Compound  Symmetry  Theory  Single-crystal elastic constant C11 [GPa]  Single-crystal elastic constant C12 [GPa]  Single-crystal elastic constant C13 [GPa]  Single-crystal elastic constant C33 [GPa]  Single-crystal elastic constant C44 [GPa]  Single-crystal elastic constant C66 [GPa]
Ba3SiO5  I4/mcm, tetragonal  DFT (r2SCAN)  118  51.8  68.9  142  51.1  40.5